common salt (NaCl) (Fm-3m), in tension along [111], other stresses relaxed by GGA-PBEsol => true tensile stress (at 15% tensile strain) 5.18 GPa, true tensile stress (at 17.5% tensile strain) 6.04 GPa, true tensile stress (at 20% tensile strain) 6.88 GPa